{"formula": "m-HfO2", "case": "nearest-neighbor Mg_Hf–Ti_Hf pair, charge -1, spin 1/2, about C1 symmetry, nucleus: Hf with 7 O at 2.03 to 2.23 Å, 2.17 Å from the atom with the most spin", "xc": "DD-PBE0 on HSE06 geometries", "remark": "this charge is never the stable one", "net spin on the atom (in its Voronoi cell) [electrons]": -0.011}
{"formula": "short-circuited Pt(111)/wurtzite Al0.67Sc0.33N(0001)/Pt(111) capacitor", "case": "8 cation planes thick, ordered alloy with zigzag chains of the rarer cation, fcc Pt strained to fit the film, single domain, with 1/3 F added for each outermost cation at its top interface, polarized away from the top interface, at the interface that the polarization points toward", "xc": "r2SCAN+rVV10", "remark": "not checked against measurements; an interface reacted", "distance from the film's outermost cations to the electrode's first plane [Å]": 2.40, "buckling of the electrode's first plane [Å]": 0.12, "Bader charge of the nearer half of the electrode [e/nm²]": -5.24, "mean Bader charge of the film's outermost N [e]": -2.18, "greatest height of the film's N beyond its outermost cations [Å]": -0.44}
{"formula": "Si(110) with a full monolayer of atomic H in atop positions", "case": "ordered monolayer of the alkene C8H8 (Si-H* + R-CH=CH2 → Si-CH2CH2R*, R = phenyl)", "xc": "rev-vdW-DF2", "remark": "not checked against measurements; a small difference, which magnifies errors", "reaction energy per added molecule (on going from 3.19 to 4.79 per nm², negative if favourable) [eV]": -1.6}
{"formula": "HfC", "sg": "Fm-3m", "case": "vacancy-assisted Zr migration, substitutional on the Hf site, paired with V_Hf", "xc": "optB86b-vdW on r2SCAN geometries", "remark": "not checked against measurements; a lower path may be missing; activation energies built on it missed their lab check", "migration barrier (in all three dimensions) [eV]": 4.81, "top of the highest hop in which the guest moves (above the lowest guest-vacancy pair) [eV]": 4.73}